| Compound | Space group | System | Theory | Result |
|---|---|---|---|---|
| HfSi2 | C2/c | point defect Co_Si (next to 4 Hf and 4 Si), 1 in 20 | hybrid DFT (HSE06) | density of states within about 0.4 eV of the Fermi level 0.244 states/eV per atom |
| Pt2Si | P31m | Ir substituting for Pt (11-fold site), 1 in 18 | hybrid DFT (HSE06) | density of states within about 0.4 eV of the Fermi level 0.191 states/eV per atom |
| Mo2MgSi2 | P4/mbm | - | DFT (r2SCAN) | density of states within about 0.4 eV of the Fermi level 0.187 states/eV per atom |
| Al2Np | Fd-3m | neutral point defect V_Np, 24-atom cell | DFT (r2SCAN) | density of states within about 0.4 eV of the Fermi level 0.790 states/eV per atom; spin polarisation near the Fermi level 44.73 %; net spin moment of the cell 30.47 μB; largest spin moment on one atom 3.858 μB |
| SnGe9 | I-4m2 | Si substituting for Sn, 1 in 5 | DFT (PBEsol) | density of states within about 0.4 eV of the Fermi level 0.052 states/eV per atom |
| Sc4CNS2 | P2/m | - | vdW-DF-cx | density of states within about 0.4 eV of the Fermi level 0.255 states/eV per atom |
| Hf6O | C2/m | - | DFT (r2SCAN) | density of states within about 0.4 eV of the Fermi level 0.568 states/eV per atom |
| Sn3AlAu4Sr2 | P-4m2 | neutral point defect V_Sr, 30-atom cell | hybrid DFT (HSE06) | density of states within about 0.4 eV of the Fermi level 0.372 states/eV per atom |
| Ti2B | C2/m | - | mBEEF | density of states within about 0.4 eV of the Fermi level 0.701 states/eV per atom |
| Mo3TiS4Se4 | P3m1 | - | rVV10 | density of states within about 0.4 eV of the Fermi level 0.161 states/eV per atom |
| TiZr2Hf4N7 | R3m | point defect O_N (site 4 of 7), 14.3% O | WC | density of states within about 0.4 eV of the Fermi level 0.344 states/eV per atom |
| ordered Ta0.5Nb0.5WCo4 | P3m1 | neutral point defect V_Co (site 1 of 4), 36-atom cell | DFT (r2SCAN) | density of states within about 0.4 eV of the Fermi level 1.042 states/eV per atom; spin polarisation near the Fermi level -28.64 %; net spin moment of the cell 39.79 μB; largest spin moment on one atom 1.750 μB |
| delta-Pd2Al3 | P-3m1 | - | rMS-RPBEl | density of states within about 0.4 eV of the Fermi level 0.236 states/eV per atom |
| Al5W | P6322 | - | DFT (PBEsol) | density of states within about 0.4 eV of the Fermi level 0.199 states/eV per atom |
| Cr3Si-type AlMo3 | - | point defect Zr_Al, 1 in 8 | SCAN | density of states within about 0.4 eV of the Fermi level 0.469 states/eV per atom |
| In2Ir3ScZr | Pm | - | DFT (r2SCAN) | density of states within about 0.4 eV of the Fermi level 0.559 states/eV per atom; energy of mixing from Sc2Ir3In2 and Zr2Ir3In2 in the R3m structure 3.421 meV/atom |